crystal; symmetry; system; method; magnetic moment per atom [Bohr magnetons per atom]
GdVO4; P4/nbm; under uniaxial strain of -3% in the [110] direction, other dimensions fixed; DFT-PBEsol; 1.17
Mn3Co4Ge2; P-3m1; -; DFT (LDA); 1.34